Computed values

r²SCAN+SOC run on Zn-Au compound ZnAu (space group R3̄m), 4/4 SL finished: density of states within about 0.4 eV of the Fermi level = 0.282 states/eV per atom
DFT (PBEsol) run on Ba₂GeSnZn₂ (space group P6̄m2) finished: bulk modulus = 43 GPa
SG4 run on ordered Cd₀.₈₇₅Zn₀.₁₂₅S (space group P3m1), at the lattice parameters of Cd₇ZnSe₈ finished: computed band gap = 0.89 eV
hybrid DFT (HSE06) run on ZnPd2Cu (space group Fm-3m), +1.6% biaxial strain in the (110) plane (remark: without LO-TO splitting) finished: top optical phonon = 208 cm⁻¹